Calculated properties

Compound  Symmetry  Method  Calculated dE_g^dir/d ln V [eV]  Bulk modulus [GPa]
orthorhombic MgTe2  Pnnm  r2SCAN+rVV10  1.55  41.6